Simulation summary

At the RPBE at r²SCAN's lattice level, the Be-Fe pair (Be_{Ga}–Fe_{Ga}) in β-gallium oxide (charge +1, at a 4-fold site of Ga and a 6-fold site of Ga, C1 symmetry) shows a mean separation of the defect's beryllium atom from 3 neighbouring oxygen atoms of 1.587 Å.